Simulation summary

1. scission of the Si-N bond of Si(NH2)3-NH2 (a Si3N4 model cluster) by HF2⁻ in aqueous solution, 1 further explicit water, etchant at 1 mol/L, associative path: ωB97M-V/SMD//B3LYP-D4 (remark: this method missed its lab check; with so few waters the barrier may be far off; ωB97M-V's Si-N barriers are far below those from measured etch rates) Δ‡G at 25 °C (greatest increase from the reactants or any preceding local minimum) 56.4 kJ mol⁻¹, common logarithm of the transition-state theory (TST) rate per bond per second in 1 molar etchant at 25 °C 2.9, base-10 logarithm of the second-order rate constant per bond in L/(mol·s) from the Eyring equation at 25 °C and infinite dilution 2.9
2. SiBr(CH3)3* fragmentation step giving SiBr(CH3)2* + CH3* on an W(110) slab: harmonic transition-state theory on optB88-vdW//rev-vdW-DF2 (remark: the same calculation in rev-vdW-DF2 missed its lab check on barriers; only an estimate, as no saddle converged; further bonds break past the saddle) base-10 logarithm of the forward reaction rate constant in s⁻¹ at 200 °C 3.8, base-10 logarithm of the forward reaction rate constant in s⁻¹ at 300 °C 5.5, base-10 logarithm of the forward reaction rate constant in s⁻¹ at 400 °C 6.7, log10 γ at 300 °C, γ = reaction probability per gas-surface collision -3.5